Computed values

crystal & space group & case & method & mean nearest-neighbor separation [Å] & separation of the film's two opposite outermost atomic planes [Å] & shortest interatomic distance [Å] \\
\hline
trigonal MoN$_{2}$Ta(10-10) & P-3m1 & 9.9 Å thick & DFT (PBEsol) & 2.129 & 8.708 & 2.087 \\
galena (PbS) & Fm-3m & (001) facet, 8.9 Å thick & DFT (PBEsol) & 2.851 & 5.725 & 2.839 \\